DFT results

NaCaP [P4/nmm], (210) surface by r2SCAN -> γ_surf 0.59 J/m²